{"formula": "cubic scandium nitride", "xc": "PBE", "N(E) within ~0.2 eV of E_F [states/eV per atom]": 0.021, "G_Hill [GPa]": 157.7, "modulus of elasticity (Hill average) [GPa]": 374.9, "elastic modulus C11 [GPa]": 390.4, "elastic modulus C12 [GPa]": 105.7, "elastic modulus C44 [GPa]": 168.9}
{"formula": "TiGeSiO6", "sg": "P2", "case": "-1% [010] uniaxial strain", "xc": "GLLB-SC", "calculated energy band gap [eV]": 6.87}
{"formula": "Cu2NiWO6", "sg": "R3", "xc": "PBEsol", "N(E) within ~0.2 eV of E_F [states/eV per atom]": 0.445, "spin polarization near E_F [%]": -69.42, "maximum site-projected spin moment [μ_B]": 1.579}
{"formula": "beta-MgCl2", "sg": "P-3m1", "xc": "rVV10", "direction-averaged hole mass m_h (harmonic mean) [m₀]": 1.139}